DFT results

Formula	Space group	Case	Method	Surface energy γ [J/m^2]
Nb2V3Si4	P21/c	(11-1) surface	r2SCAN meta-GGA	2.11
Bi₃SbSe₆ (301)	P2₁/m	-	r2SCAN+rVV10	0.33
InBaGeF (112̄0)	P3m1	-	r2SCAN meta-GGA	0.75
Y6RuSe5	C2/m	(131) surface	r2SCAN meta-GGA	0.69